PbIrF6 (R-3) was studied in HSE, where its V/N equals 18.5 Å^3/atom.